* UPt4B (P6/mmm), +1.5% biaxial (11-20) strain at constant perpendicular cell length: PBEsol N(E) within ~0.4 eV of E_F 1.428 states/eV per atom, spin polarization near the Fermi level 74.49 %, maximum spin magnetic moment on a single atom 2.110 μ_B, energy relative to the unstrained structure 10.53 meV atom⁻¹, average in-plane stress (tensile positive) 6.915 GPa
* Fe5BGe2 (I4/mcm): PBEsol N(E) within ~0.4 eV of E_F 0.914 states/eV per atom, spin polarization near the Fermi level -53.73 %, maximum spin magnetic moment on a single atom 2.000 μ_B